Calculated properties

The P-As pair (P_C–As_Si) in 4H-SiC (space group P63mc, no. 186) (C at the h site, Si at the k site, total moment 0 μB for q = +2 and 1 μB for q = +1, metastable geometry for q = +2) was studied in HISS (remark: the same atoms are lower as another defect; one charge is never the lowest (negative U); the pair isn't bound at some charges; such values missed their lab check), where its lattice relaxation energy in charge state +2, starting from the relaxed structure of charge state +1 equals 0.83 eV, its HR factor, q = +2, starting at the q = +1 geometry equals 21, its effective phonon energy ħΩ in charge state +2, along the +2/+1 configuration coordinate equals 36 meV, its effective phonon energy ħΩ in charge state +1, along the +2/+1 configuration coordinate equals 31 meV and its PL FWHM (0 K, hole capture, initial charge +1) equals 0.45 eV.